Simulation summary

compound & space group & system & method & remark & result \\
\hline
monoclinic InGaZnO$_{4}$ & P2/m & $\mathrm{Li_{Zn}}$–$\mathrm{N_{O}}$ complex, Ga and Zn ordered in rows, charge +1, spin 1/2, on the O site with 2 Ga and 2 Zn at a mean 2.03 Å, about C1 symmetry, nucleus: Zn with 4 O at 1.95 to 2.21 Å, 2.34 Å from the atom with the most spin & r2SCAN on HSE06 geometries & this charge is never the stable one; the isotropic part lacks core polarization & isotropic ⁶⁷Zn hyperfine coupling a 6.79 MHz; axial ⁶⁷Zn hyperfine coupling b (A∥ = a + 2b) 4.04 MHz \\
wurtzite GaN co-doped with Zn (16.7% of cation sites) and Hf (16.7% of cation sites) & - & (0001) film at 0% biaxial strain, one quasi-random Ga32Zn8Hf8N48 cell, single domain & r2SCAN+rVV10 & - & clamped-ion piezoelectric constant e33 -0.90 C/m²; internal-strain part of the piezoelectric constant e33 2.51 C/m²; clamped-ion elastic constant C33 407 GPa \\
single N-for-O substitution in an amorphous oxide with cation composition In:Ga:Zn = 5:1:6 & - & at an O site originally bonded to Zn at 1.91 Å, Zn at 1.93 Å, Zn at 1.94 Å, Zn at 1.98 Å & HSE06 (relaxed in HSE06) & a learned potential made the glass; not checked against measurements, and a related check on crystals missed; one site in one model & effective correlation energy U 0.35 eV \\
monoclinic (P21/c) Hf$_{0.5}$Zr$_{0.5}$O$_{2}$ with Al on 12.5% and Si on 6.25% of cation sites and compensating vacancies on 3.12% of O sites & - & stress-free, one quasi-random Hf13Zr13Al4Si2O62 cell & HSE06 hybrid DFT & - & mean static permittivity (at fixed strain) 16.9; lowest principal static permittivity (at fixed strain) 15.2; middle principal static permittivity (at fixed strain) 17.6; highest principal static permittivity (at fixed strain) 18.0 \\
β-Ga$_{2}$O$_{3}$(010) slab with a fluorinated surface holding 11.6 F per nm² & - & ligand transfer F* + HCl → Cl* + HF, which hands Cl to a top Ga atom (originally bonded to 3 F and 2 O), 1.37 nm² cell & HSE06-D3(BJ)//r2SCAN+rVV10 & r2SCAN+rVV10 missed its lab check on barriers; a higher saddle may lie on the way; the saddle covers only a later part of the step; the saddle may be that of another motion; the surface is metastable, as it has a lower form & activation barrier (from the start of the path) 0.12 eV; transition-state energy (relative to the separated reactants) -0.73 eV; overall barrier (largest rise from any state to a later one, desorption included) 0.98 eV \\
surface-fluorinated α-Al$_{2}$O$_{3}$(0001), 10.2 F nm⁻² & - & reaction Al(Me2amd)2* + F* → Al vacancy + AlF(Me2amd)2(g) (Me2amd = N,N'-dimethylacetamidinate) at a top Al atom (originally bonded to 3 F and 3 O), in a rebuilt form of the surface, 1.37 nm² cell & ωB97M-V//r2SCAN+rVV10 & not checked against measurements; the starting site has a lower form; the surface has many rebuilt forms, and lower ones may exist & desorption energy of the etch product 6.55 eV \\
the reaction Ru(EtCp)(dmpd)* → Ru(cyclo[C(CHCH3)CHCHCHCH])(dmpd)* + H* on Ru(0001) & - & dmpd: 2,4-dimethylpentadienyl & rev-vdW-DF2 & this method missed its lab check & energy of the transition state relative to the gas-phase reactant -1.19 eV \\
amorphous In-Ga-Zn oxide (In:Ga:Zn = 1:3:6) & - & O atom (neighbours Zn at 1.89 Å (which has 4 O), Zn at 1.96 Å (4 O), In at 2.05 Å (6 O)), defect-free, quenched sample 4 & r2SCAN ΔSCF & not checked against measurements; a learned potential made the glass & core-level O 1s binding-energy shift (relative to its element's mean in the defect-free film) -0.58 eV \\
germanium (100) surface, initially bare with p(2×2) buckled dimers, after adsorption of 4.7 × 10¹⁴ HCl molecules/cm² & - & removal of one surface atom as GeCl4(g), 1.28 nm² cell & r2SCAN+rVV10 & not checked against measurements; a rebuilt layer, which a real surface needn't reach; an upper bound & removal energy (at the easiest site found, with any ligands taken from the surface) 3.64 eV \\
reaction Rh(Me-amd)(CO)* → Rh(Me-amd)* + CO* on Al/Rh-terminated RhAl(110) & - & Me-amd: N,N'-dimethylacetamidinate & optB88-vdW//rev-vdW-DF2 & this method puts whole depositions too far uphill & reaction energy (each species adsorbed separately) 0.57 eV \\
a-InGaZnO (In:Ga:Zn = 2:1:2) & - & O atom (neighbours Zn at 1.90 Å (which has 5 O), Zn at 1.92 Å (4 O), In at 2.06 Å (5 O)), defect-free, quenched sample 4, 1 eV broadening, energy scale calibrated to ZnO's measured peak & LAK with a full core hole on r2SCAN geometries & not checked against measurements; a learned potential made the glass & peak cross-section of the O K-edge absorption (1st of 3 peaks) 0.87 Mb; peak cross-section of the O K-edge absorption (2nd of 3 peaks) 1.09 Mb; peak cross-section of the O K-edge absorption (3rd of 3 peaks) 0.39 Mb \\
2H-MoSe$_{2}$ (P63/mmc) with a substitutional As_Se density of 6.7×10²⁰ cm⁻³ (2.08% of the Se sublattice) & - & bulk layered crystal, periodic array of neutral dopants, at the undoped r2SCAN+rVV10 lattice, no spin-orbit coupling & LAK on r2SCAN+rVV10 geometries & not checked against measurements; the sampled k-points may miss some valleys & Fermi level below the valence band edge (undoped host with as many holes in jellium) 0.293 eV \\
B20 RhSi & - & (111) top surface, current in that plane and perpendicular to [10-1], single crystal with fully diffuse surfaces & r2SCAN + a Boltzmann size-effect model & not checked against measurements; its bulk resistivity comes from a calculation that missed its lab check; leaves out conduction by topological surface states & square-wire resistivity at 295 K (5 nm wide) 225 μΩ cm; square-wire resistivity at 295 K (10 nm wide) 146 μΩ cm; square-wire resistivity at 295 K (20 nm wide) 105 μΩ cm \\
alpha-quartz SiO2 & P3221 & interstitial H, charge 0, spin 1/2, about C2 symmetry, nucleus: O with 2 Si at 1.61 to 1.62 Å, 2.42 Å from the atom with the most spin, mean of 2 alike & HSE06 hybrid DFT & this charge is never the stable one & net p spin on the atom (in its PAW sphere) 0.020 electrons \\
Mo (110), bare & - & reaction [C6H17N2Si]* + MoO2(acac)2 → acac* + [C6H17N2Si]MoO2(acac)* (MoO2(acac)2 = bis(acetylacetonato)dioxomolybdenum) at a full inhibitor layer of bis(dimethylamino)dimethylsilane (bound by SiMe2(NMe2)2 → SiC6H17N2* + ½ H2; 2.0 per nm²), 1.54 nm² cell & r2SCAN+rVV10 & not checked against measurements; from a constrained structure, not a true saddle; the adsorbed precursor is ionized, so this holds only at about one per cell & activation barrier (from the adsorbed state) 3.68 eV \\
the gas-phase reaction SiI4 → SiI3 + I & - & - & a collision-limit estimate on CCSD(T)//PBE0-D3(BJ) & not checked against measurements & log10 of an upper bound on the high-pressure rate constant in s⁻¹ (200 °C) -12.0; log10 of an upper bound on the high-pressure rate constant in s⁻¹ (300 °C) -6.8; log10 of an upper bound on the high-pressure rate constant in s⁻¹ (400 °C) -3.1 \\
supported Au2 cluster on the bare (10$\bar{1}$0) facet of ZnO in the wurtzite (B4) structure & - & lowest flat-lying form & r2SCAN+rVV10 & - & shortest Au-Au distance within the cluster 2.52 Å; shortest distance to a surface O atom 2.13 Å; net Bader charge on the cluster -0.01 e; net Hirshfeld spin moment on the cluster 0.0 μB; adhesion energy against the free cluster frozen in this shape (positive if bound) 2.84 eV \\
amorphous ternary oxide containing gallium and zinc in a mole ratio of 5 to 1 & - & Ga atom (bonded to 5 O; to 4 O without the defect; 2.30 Å from the defect) at interstitial H (charge -1; as a hydroxyl; nearest metals Ga at 2.3 Å, Ga at 2.4 Å, Ga at 2.4 Å, Ga at 2.9 Å and Ga at 3.0 Å) & r2SCAN meta-GGA & such values missed their lab check; a learned potential made the glass; metals trap two of the electrons, and in HSE06 such forms are almost never as stable as charge +1 & quadrupole coupling C_Q of ⁷¹Ga 12.4 MHz; field-gradient asymmetry η 0.36 \\
a 6-atom Cu cluster on Ti(0001) & - & unreacted with the surface & r2SCAN+rVV10 & this method missed its lab check; the slab's magnetism may be an artefact & energy of the heaped or upright form less the flat-lying form 1.27 eV \\
N$_{2}$O at the OH-terminated 4H-SiC(0001) surface, one OH per topmost Si & - & coverage 1.02 per nm², intact & r2SCAN+rVV10 & an idealized termination & net Bader charge on the adsorbate 0.00 e; vacuum level shift on adsorption -0.03 eV \\
ferroelectric orthorhombic ZrO$_{2}$ & - & point defect $\mathrm{N_{i}}$ & r2SCAN meta-GGA & the spin is unsure; a lower state may be missing & unpaired electrons (charge +3) 0.0; unpaired electrons (charge +1) 0.0; unpaired electrons (charge 0) 1; unpaired electrons (charge -1) 0.0; unpaired electrons (charge -3) 0.0; local moment on the N atom (charge 0, in its PAW sphere) 0.44 μB \\
a-WO$_{3}$ with 4.1 OH/nm² (W native oxide model) & - & reaction C2H3O2* + H* → AcOH at a full inhibitor layer of acetic acid (bound by AcOH + OH* → C2H3O2* + H2O; 3.4 per nm²), 1.46 nm² cell & transition-state theory on r2SCAN+rVV10 & this method missed its lab check on layers' densities and losses; a higher saddle may lie on the way; one patch of a glass that a learned potential made; the loss may only thin the layer & log10 of the net rate per site in s⁻¹, ignoring competing reactions (150 °C) 0.6; log10 of the net rate per site in s⁻¹, ignoring competing reactions (250 °C) 3.9; log10 of the net rate per site in s⁻¹, ignoring competing reactions (350 °C) 6.0; log10 of the net rate per site in s⁻¹, ignoring competing reactions (450 °C) 7.1 \\
gaseous C2F4 & - & name: tetrafluoroethylene & binary-encounter-Bethe (BEB) theory on Hartree-Fock orbitals with an ωB97M-V threshold & not checked against measurements & electron energy at the peak of the ionization cross section 119 eV \\
the aqueous oxidation of the Ga-P bond of Ga(OH)2(H2O)-PH2 (a cluster model of GaP) by H2O2 & - & 3 further explicit waters, etchant at 1 mol/L, an alternative to the lowest path found, multistep oxidation & r2SCAN-D4/SMD//B3LYP-D4 & this method missed its lab check; the metal has fewer neighbors than in many solids, so may react far more easily than its film; the metal may hold too few waters; ωB97M-V's barriers on metals are below measured ones & Gibbs energy barrier at 25 °C (largest rise from the reactants or any minimum reached first) 67.5 kJ/mol \\
zinc-blende GeSi & - & point defect $\mathrm{Pd_{Ge}}$, ordered model, neutral & DFT (PBEsol) & rough, as its electronic state depends on the k-points; the force constants are rough & on-site force constant of Pd (softest direction) 10.2 eV/Å²; on-site force constant of Pd (intermediate direction) 10.3 eV/Å²; on-site force constant of Pd (stiffest direction) 16.2 eV/Å² \\
anatase-type TiO$_{2}$ with 3 Sc on the Ti sublattice and 1 Sc in interstitial positions per 16 formula units & - & lowest arrangement found, stress-free, space group P1, the ideal anatase cell's axes a ≤ b & DFT (PBEsol) & not checked against measurements & lattice constant a 3.830 Å; lattice constant b 3.904 Å; lattice constant c 9.569 Å; volume per formula unit 35.78 Å³; largest deviation of a cell angle from 90° 0.1 degrees \\
the first transition state in the aqueous oxidation of the Si-Si bond of Si(GeH3)(SiH3)(OH)-SiH3 (a cluster model of SiGe) by peracetic acid & - & 3 further explicit waters, etchant at 1 mol/L, multistep oxidation; at this point: Si-O forms and 2 H transfers & ωB97M-V/SMD//B3LYP-D4 & - & Si-Si Wiberg bond order (bond to the leaving group) 0.93; intrinsic atomic orbital charge on the central Si 0.65 e; intrinsic atomic orbital charge on the leaving Si 0.33 e; Si-O Wiberg bond order (forming bond) 0.24 \\
polar orthorhombic (Pca21) ZrO2 with Bi on 12.5% of the cation sites and compensating vacancies on 3.12% of the O sites & - & stress-free, one quasi-random Zr28Bi4O62 cell & r2SCAN+rVV10 & - & volume per cation site 35.10 Å³; mean polar displacement of the anions from their fluorite sites 0.248 Å \\
o-HfO$_{2}$ & Pca2$_{1}$ & $\mathrm{N_{O}}$–$\mathrm{Si_{Hf}}$ complex, in its lowest form at each charge & HSE06 hybrid DFT & not checked against measurements & relaxation volume (charge +1, Fermi level at the valence band top) 2.2 Å³; relaxation volume (charge +1, Fermi level at the conduction band bottom) 3.6 Å³; slope of the formation energy with tensile biaxial strain in the (001) plane (charge +1, Fermi level at the valence band top) 15 meV/%; slope of the formation energy with tensile strain under uniaxial stress along [100] (charge +1, Fermi level at the valence band top) -23 meV/% \\
Si-substituted wurtzite Al$_{0.67}$Sc$_{0.33}$N (cation-site fraction 12.5%) with compensating cation vacancies (cation-site fraction 4.17%) & - & stress-free, one quasi-random Al24Sc16Si6N48 cell & DFT (PBEsol) & - & longitudinal sound speed along c at open circuit 8.51 km/s \\
cubic C & Fd$\bar{3}$m & in tension along [111], other stresses relaxed & HSE06 on r2SCAN geometries & on a coarse k-mesh that may miss the band edges & band gap (at r2SCAN's highest stress) 2.01 eV \\
gaseous TaCl4(acac)⁺ & - & doublet, cation of: (acetylacetonato)tetrachlorotantalum & ωB97X-D3(BJ) & - & shortest Ta-Cl distance (center to ligand) 2.232 Å; longest Ta-Cl distance (center to ligand) 2.299 Å; Ta-O distance (center to ligand) 2.203 Å; smallest Cl-Ta-Cl angle 98 degrees; largest Cl-Ta-Cl angle 156 degrees; smallest Cl-Ta-O angle 80 degrees \\